formula  space group  method  magnetic moment [μ_B/atom]
Hf2CrB2  P4/mbm, no. 127  r²SCAN  0.00
HfTi4Bi  C2/m, no. 12  r²SCAN  0.00
TiFeRuIr  F-43m  r²SCAN  1.19
MnPd2Au3  Fddd  r²SCAN  0.00
FeRhPtCu  F-43m  r²SCAN  1.11
Li2PuGeSe4  P2/m, no. 10  r²SCAN  0.00
ScCo4Al  F-43m  r²SCAN  0.99
ScMg4Zn5  P4/mmm, no. 123  r²SCAN  0.04
Rb2YMg3F12  R-3m, no. 166  r²SCAN  0.06
Tl2VCl6  I4/mmm  r²SCAN+U+rVV10  0.11
EuAu  Pnma, no. 62  r²SCAN  3.62
Ti3Rh2Pt  Cmmm  r²SCAN  0.00
YbV4O8  P2_1/c, no. 14  r²SCAN+U  0.46
Cr6CN3  R3  r²SCAN  0.00
Ba8IrAg2  C2/m  r²SCAN+rVV10  0.08
Cu2CdTe3O8Cl2  P2/c  r²SCAN+U+rVV10  0.00